First-principles data

DFT-HSE06 gives Ba4OI6 (P63mc) an electronic permittivity of 3.79, a refractive index of 1.95, a birefringence of 0.006, a reflectance below the gap of 0.103 and an electronic polarisability of 49.7 Å³ per formula unit.
DFT-HSE06 predicts that CrS6F2 (C2/m) has an electronic permittivity of 4.30, a refractive index of 2.07, a birefringence of 0.301, a reflectance below the gap of 0.122 and an electronic polarisability of 20.8 Å³ per formula unit.